First-principles data

Compound  Space group  Case  Functional  Remark  Result
bare Pt(111)  -  surface Pt atom (bonded to 9 Pt, and to N of the adsorbate; 0.1 Å above the adsorbate-free surface's top heavy atom; one of 2 alike) beside the adsorbed product of the step NH3 → NH2* + H* (NH3 dissociates at a bond to H), coverage 0.94 per nm²  r²SCAN+rVV10  the program warned about the relaxation's electronic state; the product may have lower forms  minimum Pt–Pt bond length 2.75 Å; largest bonded Pt–Pt distance 2.90 Å; r(Pt_surf–N_ads) 2.06 Å
reaction 9 Cu(P(CH3)3)Cp(g) + 13 Al(CH3)3(g) → Cu9Al4(s) + 9 AlCp(g) + 9 P(CH3)3(g) + 39 CH3(g)  -  -  CCSD(T) with measured sublimation enthalpies and rev-vdW-DF2's formation energy of the solid  -  ΔH_298K for the reaction 72.05 eV
HfZrO$_{4}$ (HZO)  #7  complex of Hf-site Ga and Hf-site Al, polar orthorhombic phase, Hf and Zr in alternate (001) planes, charge -1, spin 1/2, about C1 symmetry, nucleus: Hf with 7 O at 2.05 to 2.30 Å, 3.59 Å from the atom with the most spin  PBEsol on HSE06 geometries  this charge is never the stable one  Voronoi spin population of the atom 0.002 electrons
AbC CbA-stacked SnSSe/ZrSe$_{2}$ heterobilayer with SnSSe on top, ordered Se-Sn-S from the bottom  -  stacking written from the bottom layer up, anion sites capitalized, lattice mismatch fully accommodated by strain  optB86b-vdW  not checked against measurements; sensitive to the choice of valence shells  total energy relative to the AbC AcB stacking 83.70 meV per unit cell; interlayer separation measured between the facing planes of atoms 3.624 Å
β-Si$_{3}$N$_{4}$(0001) with 6.0 NH$_{2}$/nm² and 6.0 NH/nm²  -  band of the rock of NH2 bonded to Si (3 modes per cell) at the reacting site before the step N-H* + RuCp2 → N-Ru(C5H5)* + CpH, 1.5 nm² surface cell  r²SCAN+rVV10  such values missed their lab check in r2SCAN+rVV10  min. harmonic freq. in the band 874 1/cm; harmonic wavenumber of the highest mode in the band 909 1/cm
the reaction CH3CH(CH3)OH* → CH3C(CH3)OH* + H* on Mo(110) precovered with 2.3 acac per nm²  -  1.75 nm² cell, acac: acetylacetonate  rev-vdW-DF2  this method missed its lab check on clean surfaces' barriers; the layer has a lower arrangement that the search missed; the barrier may be too high, as the path starts above the reactants' lowest state  E$_{TS}$ − E$_{IS}$, with the adsorbed reactant as initial state 1.22 eV; transition-state energy referenced to the vapor-phase reactant 0.60 eV
2H-MoSe2 (P63/mmc) with F on 2.08% of the Se sites (6.7×10²⁰ cm⁻³)  -  bulk layered crystal, periodic array of neutral dopants, at the undoped r2SCAN+rVV10 lattice, site symmetry m, no spin-orbit coupling  r²SCAN on r²SCAN+rVV10 geometries  not checked against measurements; another form is close in energy, and other methods may prefer it  total magnetization per dopant atom 1 μ_B; F magnetic moment 0.04 μ_B; magnetic moment on the neighbours of F 0.92 μ_B
amorphous indium-gallium oxide (1:2 In:Ga)  -  O atom (bonded to 1 In and 2 Ga; 2.85 Å from the defect) at an O vacancy (charge 0; the missing O was bonded to 2 In and 1 Ga; nearest metals In at 1.6 Å, Ga at 1.8 Å, In at 2.7 Å, Ga at 3.0 Å and Ga at 3.3 Å)  HSE06 on r²SCAN geometries  such values missed their lab check; a learned potential made the glass  C_Q(¹⁷O) 5.97 MHz
Al  Fm-3m  randomly placed Co atoms on Al sites, 2.9 per 100 lattice sites, begun with parallel moments  r²SCAN on PBEsol geometries  this functional tends to overestimate metals' moments  density of states at the Fermi level 0.36 states/(eV atom)
hydroxylated monoclinic HfO2(-111), with 2.3 terminal OH, 2.3 bridging OH and 2.3 H2O per nm²  -  surface Hf atom (bonded to 6 O, and to O of the adsorbate; 2.0 Å below the adsorbate-free surface's top heavy atom) beside adsorbed atomic O, coverage 0.76 per nm²  r²SCAN on r²SCAN+rVV10 geometries  -  ground-state Bader charge of Hf 2.64 e; final-state Bader charge of Hf, including the core-hole charge 2.79 e
gas-phase silylation Ir(EtCp)(CO)2 + SiH4 → Ir(SiH3)(CO)2 + EtCpH  -  EtCpH: 1-ethylcyclopentadiene  transition-state theory with Eckart tunneling on ωB97M-V//ωB97X-D3(BJ)  not checked against measurements  log10 P$_{rxn}$ (per collision, T = 100 °C, high-pressure limit) -21.8; log10 P$_{rxn}$ (per collision, T = 200 °C, high-pressure limit) -18.2; log10 P$_{rxn}$ (per collision, T = 300 °C, high-pressure limit) -15.8; log10 P$_{rxn}$ (per collision, T = 400 °C, high-pressure limit) -14.1
MoBr$_{4}$(ads) → MoBr$_{3}$(ads) + Br(ads) on Mo$_{3}$Si(110) (Si termination, H precoverage 14.8 nm⁻²)  -  supercell area of 1.35 nm²  r²SCAN+rVV10//rev-vdW-DF2  the same calculation in rev-vdW-DF2 missed its lab check on clean surfaces' barriers; the layer rearranges into a higher form than its reference, and a lower one may exist; an adsorbed state may be short-lived  E$_{TS}$ − E$_{IS}$, with the adsorbed reactant as initial state 0.41 eV
amorphous In-Ga-Zn oxide (In:Ga:Zn = 3:1:1)  -  O atom (bonded to 2 In and 2 Zn; to 2 In and 1 Zn without the defect; 2.44 Å from the defect) at an O vacancy holding one H (charge +1; as H on metal; the missing O was bonded to 2 In and 2 Zn; nearest metals Zn at 1.5 Å, In at 2.2 Å, In at 2.3 Å, Zn at 2.3 Å and Zn at 3.4 Å)  DFT-r2SCAN  such values missed their lab check; a learned potential made the glass  C_Q(¹⁷O) 3.04 MHz; quadrupolar asymmetry parameter η$_{Q}$ 0.68
initially bare hexagonal La2O3(0001), after adsorbing 1.7 HF per nm²  -  1.20 nm² cell  r²SCAN+rVV10  a rebuilt layer, which a real surface needn't reach; from a provisional projection  initial-state average ICOHP of the back bonds to La left unbroken, for surface O that gains 1 added H neighbours -4.56 eV; ICOHP_avg,after of retained O–La back bonds for surface O coordinated by 1 added H -3.05 eV
α-cristobalite SiO$_{2}$(101) slab with 4.9 single Si–OH groups per square nanometer of surface  -  reaction O-GaEt2* + N2O → O-GaEt(OEt)* + N2 (oxidant's insertion; following O-H* + GaEt3 → O-GaEt2* + C2H6; the grafted Ga is bonded to one O and one OH of the surface), cell area 1.63 nm²  HSE06-D3(BJ)//r²SCAN+rVV10 with a ωB97M-V cluster correction  not checked against measurements  reactant adsorption energy (negative if bound) -0.25 eV; E$_{rxn}$ (non-interacting reactants to non-interacting products) -3.72 eV; reaction energy ΔE from non-interacting reactants to adsorbed products, desorption not included -3.86 eV; desorption energy E$_{des}$ of the gaseous product 0.14 eV
amorphous indium-zinc oxide (1:1 In:Zn)  -  O atom (bonded to 1 In and 3 Zn; 3.34 Å from the defect) at interstitial H (charge -1; as a hydroxyl; nearest metals In at 2.2 Å, Zn at 2.3 Å, Zn at 2.3 Å, Zn at 2.5 Å and Zn at 2.8 Å)  LAK on r²SCAN geometries  such values missed their lab check; a learned potential made the glass; it may ionize in a larger cell; metals trap two of the electrons, and in HSE06 such forms are almost never as stable as charge +1  C_Q(¹⁷O) 2.63 MHz
the reaction RuCl4* → RuCl3* + Cl* on Al-terminated RuAl(100) precovered with 14.9 Al per nm²  -  1.07 nm² cell  harmonic transition-state theory on RPBE//rev-vdW-DF2  an adsorbed state may be short-lived; the saddle has no imaginary mode on a rigid slab; the layer is metastable; the saddle is mainly another motion than the bond's breaking; may be too fast, as any rise to the separated fragments isn't counted  log10 of the forward rate constant in s⁻¹ at 200 °C 11.9; log10 of the forward rate constant in s⁻¹ at 300 °C 12.0; log10 of the forward rate constant in s⁻¹ at 400 °C 12.1
Hf on the Si site near the interface of HfO$_{2}$ on Si(001)  -  1.3 Å into the Si from interface 2, the lower (001) face of Si against HfO2, at a site bonded to 4 Si  DFT-r2SCAN  one site in one model; includes a wider rearrangement of the stack; not converged with the cell's size; its depth differs with its charge  defect level (+2/0) above E$_{V}$ of silicon 0.32 eV
Mo_i in amorphous Na$_{2}$Si$_{2}$O$_{5}$  -  q = +1, E$_{F}$ = E$_{g}$/2 above the VBM, average of the lowest-energy sites of all cells  DD-PBE0 on r²SCAN geometries  not checked against measurements; a learned potential made the glass  E$_{sol}$ vs. isolated Mo atom -2.83 eV
Ga$_{2}$O$_{3}$ in the amorphous phase  -  Ga atom (neighbours O at 1.87, 1.93, 1.97 and 1.99 Å; H at 1.63 Å; nearest metal Ga at 3.02 Å; 1.63 Å from the defect) at interstitial H (charge -1; as H on metal; nearest metals Ga at 1.6 Å, Ga at 1.8 Å, Ga at 2.8 Å, Ga at 2.9 Å and Ga at 3.0 Å)  r²SCAN ΔSCF  not checked against measurements; a learned potential made the glass; usually not the lowest form at this charge; without the cell's charged background, about 0.2 eV higher per unit of positive charge  Ga 2p XPS binding energy shift vs. the mean over Ga atoms in the defect-free film -0.45 eV
interstitial H near the interface of nitrided SiO2 on 4H-SiC(11-20)  -  4.9 Å into the amorphous SiO2 from interface 2, bonded to 1 O at charge +1, bonded to 1 Si at charge -1  DFT-HSE06  one site in one model; a metastable level; this method missed its lab check; includes rebonding  mass-weighted distortion ΔQ (+1/0) 3.1 amu^½ Å
gaseous Sb(SMe)3  -  name: tris(methanethiolato)antimony  G0W0@ωB97X-D3(BJ)//ωB97X-D3(BJ)  -  negative of the energy of occupied level 1 relative to vacuum, counted from the highest, degenerate levels grouped 8.6 eV
Cl substituting for Ir at the coincidence interface of IrAl(110) with Ta-terminated WC-type TaN(0001)  -  substituting for Ir 0.6 Å from the interface plane, one solute atom per 1.14 nm², matched at 9:16 surface cells, rotated by 5.9°, TaN strained by -0.4% and -4.2%  DFT-r2SCAN  not checked against measurements; an idealized interface, with no sites tried inside the TaN  segregation energy relative to a substitutional site in bulk IrAl (negative = favorable segregation) -1.47 eV
Rh substituting for one Ta atom at a depth of 4.6 Å in Ta(110)  -  -  BEEF-vdW on rescaled rev-vdW-DF2 geometries  the same calculation in rev-vdW-DF2 missed its lab check on pure metals  substitution energy of Rh for Ta relative to bulk Rh and bulk Ta -1.30 eV
free-standing GeO$_{2}$(100) (α-PbO$_{2}$-type parent phase, Pbcn, No. 60, thickness of 12 cation layers)  -  indices based on a 4.3 × 5.3 × 4.8 Å unit cell, bare surfaces  r²SCAN+rVV10  not checked against measurements; the k-mesh can miss a band edge  mean ionization potential (IP) of the top and bottom surfaces 8.79 eV; E$_{ea}$ averaged over the two sides 6.42 eV; calculated band gap E$_{g}$ (counting any surface states) 2.37 eV
the reaction Si2Cl6* → 2 SiCl3* on Ni/Si-terminated NiSi(111) precovered with 0.6 iPr-dad per nm²  -  1.54 nm² cell, iPr-dad: 1,4-diisopropyl-1,4-diazabutadiene  harmonic transition-state theory on RPBE//rev-vdW-DF2  only an estimate, as no saddle converged; may be too fast, as any rise to the separated fragments isn't counted; the reactant is unbound in this method, so this means little  log10 of the forward rate constant in s⁻¹ at 200 °C 1.7; log10 of the forward rate constant in s⁻¹ at 300 °C 3.5; log10 of the forward rate constant in s⁻¹ at 400 °C 4.8
anatase (titanium dioxide)  -  interstitial Hf, at the energy minimum of the migration path  DFT-HSE06  not checked against measurements  ΔV$_{rel}$ (q = +4, E$_{F}$ = E$_{V}$) 25.8 Å^3; relaxation volume at charge +4, Fermi level at the bottom of the conduction band 25.0 Å^3
bare Nb(110)  -  ordered monolayer of the phosphonic acid C18H39O3P (R-PO(OH)2 → RPO3H* + ½ H2, R = octadecyl), 3.72 molecules per nm², 2 per cell  BEEF-vdW on rev-vdW-DF2 geometries  this kind of calculation missed its lab check; such changes were mostly too negative  WF shift vs. uncoated substrate -1.90 eV
OsAl  Pm-3m  free-standing 1.06 nm thick (110) film, 5 atomic layers  RPBE on rescaled r²SCAN geometries  -  density of states at the Fermi level 0.973 states/(eV atom)
the reaction Ir(EtCp)(cod)* → Ir(cod)* + (EtCp)* on Ir(111) precovered with 3.7 CO per nm²  -  1.61 nm² cell, cod: 1,5-cyclooctadiene  optB88-vdW//rev-vdW-DF2  the same calculation in rev-vdW-DF2 missed its lab check on clean surfaces' barriers; the barrier may be too high, as the path starts above the reactants' lowest state; any barrier to entering the layer is left out; DFT didn't follow the whole path  transition-state energy referenced to the vapor-phase reactant -0.49 eV
Pd segregated to the coincidence interface between Cu(111) and C-terminated 3C-SiC($\bar{1}$$\bar{1}$$\bar{1}$)  -  interfacial solute density of one atom per 0.72 nm², 13:9 surface cells in coincidence at 13.9°, SiC side strained by -1.4% and -1.4%  DFT-PBEsol  the same calculation in r2SCAN missed its lab check; an idealized interface, with no sites tried inside the SiC  Rice-Wang change in work of separation per solute atom, solute on the Cu fracture surface (negative if embrittling) -0.16 eV
w-ZnO:Cd with Cd at 8.33% of cation sites  -  (0001) film, in-plane biaxial strain -1%, a single quasi-random Zn$_{44}$Cd$_{4}$O$_{48}$ configuration  DFT (LDA)  not checked against measurements  lattice parameter a 3.185 Å; c 5.246 Å